First-principles data

crystal  system  theory  remark  Li 1s core-level binding energy shift relative to substitutional Li on the Ga site in charge state -2 [eV]  Li 1s initial-state CLS vs. Li_Ga (q = -2) [eV]  final-state contribution to the Li 1s core-level shift relative to Li on the Ga site in charge state -2 [eV]
beta-Ga2O3  complex formed by an interstitial lithium atom and substitutional zinc on the gallium site (Li_i–Zn_Ga), charge 0, on the Ga site with 6 O at 1.94 to 2.07 Å, atom: Li with 4 O at 1.81 to 2.11 Å, 1 Zn at 2.25 Å and 1 Ga at 2.33 Å, part of the defect  r2SCAN ΔSCF  such values missed their lab check, which had only other elements  1.33  1.81  -0.48